{"formula": "SrLa", "sg": "R-3m", "xc": "MS2", "remark": "doubtful: it includes the strain energy of another functional's geometry", "energy relative to the Cmmm phase [meV/atom]": -10.04}